body-centered cubic Mo(100)/cubic Lu₂Ti₂O₇(100) by r²SCAN+rVV10 → shortest nearest-neighbor distance across the interface 2.07 Å, potential step due to the interface dipole 0.53 eV
cubic Ir(100)/cubic CdSe(100) by r²SCAN+rVV10 → shortest nearest-neighbor distance across the interface 2.48 Å, potential step due to the interface dipole -0.64 eV
YNi on BAs(110) by r²SCAN with HSE06 band edges (remark: this method failed its lab check) → n-type SBH 1.40 eV, p-type SBH 0.36 eV
Zr3Au on CdZnTe2(001) by r2SCAN meta-GGA → γ_int 0.02 J/m^2
P4/mmm TiAl(001) on Ia-3 Lu2O3(100) by r²SCAN+rVV10 (remark: this method failed a lab check: work of separation) → ideal work of separation (W_sep) 1.99 J/m^2
I-42d CuGaTe2(110) on F-43m InP(110) by HSE06 hybrid DFT (remark: this method missed its lab check) → conduction band offset of CuGaTe₂ with respect to InP 0.55 eV
tetragonal AgLaOS(001)/tetragonal AlGaAs₂(001) [zincblende (100)] heterointerface by r²SCAN+rVV10 with HSE06 band edges → valence band offset of AgLaOS with respect to AlGaAs₂ -0.63 eV, conduction band offset of AgLaOS with respect to AlGaAs₂ 0.01 eV
Hg₀.₅₆₂₅Zn₀.₁₈₇₅Cd₀.₂₅Te/Hg₀.₀₆₂₅Cd₀.₄₃₇₅Mg₀.₅Te heterojunction on a (001) Zn₀.₀₆₂₅Mg₀.₉₃₇₅Te substrate by HSE06 + SOC → conduction band offset of Hg₀.₀₆₂₅Cd₀.₄₃₇₅Mg₀.₅Te with respect to Hg₀.₅₆₂₅Zn₀.₁₈₇₅Cd₀.₂₅Te 0.993 eV, valence band offset of Hg₀.₅₆₂₅Zn₀.₁₈₇₅Cd₀.₂₅Te with respect to Hg₀.₀₆₂₅Cd₀.₄₃₇₅Mg₀.₅Te 0.550 eV, calculated bandgap of Hg₀.₅₆₂₅Zn₀.₁₈₇₅Cd₀.₂₅Te 0.405 eV, calculated bandgap of Hg₀.₀₆₂₅Cd₀.₄₃₇₅Mg₀.₅Te 1.948 eV